| compound | case | functional | remark | κ_lat at 300 K with boundary scattering (L = 20 nm) [W m⁻¹ K⁻¹] | κ_lat at 300 K with boundary scattering (L = 100 nm) [W m⁻¹ K⁻¹] | κ_lat at 300 K with boundary scattering (L = 1000 nm) [W m⁻¹ K⁻¹] |
|---|---|---|---|---|---|---|
| zinc-blende SiC | silicon monovacancy (V_Si), +2 charge state, 1 × 10²⁰ defects per cm³, excluding phonon scattering by free carriers | HSE06 (partly with r²SCAN force constants) + T-matrix and Boltzmann transport | the same calculation in r2SCAN missed its lab check on dopants that give free carriers; the defect's scattering is probably a little low; may not be converged in the phonon mesh; the change in the bonds probably reaches beyond the atoms calculated; rough, as its electronic state depends on the k-points; a lower structure may have been missed; this charge state may not be the stable one | 26.9 | 51.7 | 82.1 |